According to r²SCAN, cubic CoSi2 in Fm-3m (fluorite-type structure, in tension along [211], other stresses relaxed) (remark: past the first instability in r2SCAN) has an elastic strain energy per atom under a tensile strain of 17.5% of 177.1 meV per atom, an elastic strain energy per atom under a tensile strain of 20% of 226.5 meV per atom, an elastic strain energy per atom under a tensile strain of 22.5% of 280.2 meV per atom, an elastic strain energy per atom under a tensile strain of 25% of 336.2 meV per atom, an elastic strain energy per atom under a tensile strain of 26.2% of 363.9 meV per atom and an elastic strain energy per atom under a tensile strain of 27.5% of 390.4 meV per atom.

According to r²SCAN, cubic CeO2 in Fm-3m (fluorite-type structure, in tension along [100], other stresses relaxed) (remark: run without spin, though a magnetic state lies lower at the highest stress; past the first instability in r2SCAN) has an elastic strain energy per atom under a tensile strain of 52.5% of 2244.1 meV per atom, an elastic strain energy per atom under a tensile strain of 55% of 2397.0 meV per atom and an elastic strain energy per atom under a tensile strain of 57.5% of 2549.1 meV per atom.

At the r²SCAN level, an ordered substitutional alloy with Os occupying 1/16 of the W sites in W in Im-3m (neutral W15Os cell of symmetry Pm-3m, in tension along [100], other stresses relaxed) shows an elastic strain energy per atom under a tensile strain of 1% of 2.0 meV per atom, an elastic strain energy per atom under a tensile strain of 2.5% of 11.9 meV per atom, an elastic strain energy per atom under a tensile strain of 5% of 44.6 meV per atom, an elastic strain energy per atom under a tensile strain of 7.5% of 93.6 meV per atom, an elastic strain energy per atom under a tensile strain of 10% of 153.4 meV per atom and an elastic strain energy per atom under a tensile strain of 12.5% of 217.9 meV per atom.

At the r²SCAN+rVV10 level, trigonal HfS2 in P-3m1 (1T polytype, in tension along [10-10], other stresses relaxed) shows an elastic strain energy per atom under a tensile strain of 1% of 1.0 meV per atom, an elastic strain energy per atom under a tensile strain of 2.5% of 6.2 meV per atom, an elastic strain energy per atom under a tensile strain of 5% of 23.8 meV per atom, an elastic strain energy per atom under a tensile strain of 7.5% of 51.6 meV per atom, an elastic strain energy per atom under a tensile strain of 10% of 88.2 meV per atom and an elastic strain energy per atom under a tensile strain of 12.5% of 132.1 meV per atom.

According to r²SCAN, cubic BeTe in F-43m (in shear on (111) along [-1-12], other stresses relaxed) has a strain energy at 1.4% shear strain of 0.5 meV per atom, a strain energy at 3.5% shear strain of 3.2 meV per atom, a strain energy at 7% shear strain of 13.3 meV per atom, a strain energy at 10.5% shear strain of 30.5 meV per atom, a strain energy at 14% shear strain of 55.4 meV per atom and a strain energy at 17.5% shear strain of 87.8 meV per atom.

According to r²SCAN, SiC in F-43m (in compression along [111], other stresses relaxed) has an elastic strain energy per atom under a compressive strain of 12% of 302.8 meV per atom, an elastic strain energy per atom under a compressive strain of 14% of 418.7 meV per atom, an elastic strain energy per atom under a compressive strain of 16% of 553.4 meV per atom, an elastic strain energy per atom under a compressive strain of 18% of 706.0 meV per atom, an elastic strain energy per atom under a compressive strain of 20% of 875.1 meV per atom and an elastic strain energy per atom under a compressive strain of 22% of 1057.8 meV per atom.

According to r²SCAN, cubic FeAl in Pm-3m (in shear on (110) along [001], other stresses relaxed) (remark: a lower, probably false magnetic state was set aside; run without spin, though a magnetic state lies lower at the highest stress) has a strain energy at 1.4% shear strain of 1.1 meV per atom, a strain energy at 3.5% shear strain of 7.1 meV per atom, a strain energy at 7% shear strain of 27.9 meV per atom, a strain energy at 10.5% shear strain of 61.4 meV per atom and a strain energy at 14% shear strain of 105.3 meV per atom.

At the r²SCAN level, cubic ZrN in Fm-3m (in compression along [100], other stresses relaxed) (remark: past the first instability in r2SCAN) shows an elastic strain energy per atom under a compressive strain of 14% of 689.4 meV per atom, an elastic strain energy per atom under a compressive strain of 16% of 983.6 meV per atom, an elastic strain energy per atom under a compressive strain of 18% of 1359.2 meV per atom, an elastic strain energy per atom under a compressive strain of 20% of 1827.6 meV per atom, an elastic strain energy per atom under a compressive strain of 22% of 2391.2 meV per atom and an elastic strain energy per atom under a compressive strain of 23% of 2703.1 meV per atom.

According to r²SCAN, cubic NiAl in Pm-3m (in tension along [210], other stresses relaxed) (remark: past the first instability in r2SCAN) has an elastic strain energy per atom under a tensile strain of 30% of 249.0 meV per atom, an elastic strain energy per atom under a tensile strain of 32.5% of 285.7 meV per atom, an elastic strain energy per atom under a tensile strain of 35% of 323.8 meV per atom, an elastic strain energy per atom under a tensile strain of 37.5% of 362.5 meV per atom, an elastic strain energy per atom under a tensile strain of 40% of 401.3 meV per atom and an elastic strain energy per atom under a tensile strain of 42.5% of 439.8 meV per atom.